First-principles data

r2SCAN+rVV10 shifted to the HSE06 gap gives C17H16O2S (space group P-1, #2) a refractive index at 589 nm (at 28° from a) of 1.71, a refractive index at 589 nm (at 60° from c) of 1.85 and a refractive index at 589 nm (at 22° from b) of 2.07.
r2SCAN predicts that Al3 Ca2 Pd2 (space group C2/m, #12) has a resistivity times mean free path along worst axis of 24.8 ×10⁻¹⁶ Ω m².